DFT results

1. ClF3 adsorption complex on hydroxylated rutile SnO2(110) (4.7 terminal OH/nm², 4.7 bridging OH/nm²), coverage 0.78 per nm², intact: r2SCAN+rVV10 (remark: a bond of the surface opens) shortest Cl-O bond length between adsorbate and surface 1.98 Å, shortest O-H···F hydrogen bond length, from surface H to acceptor F 1.46 Å, largest change in d(Cl–F) from the free to the adsorbed molecule 0.247 Å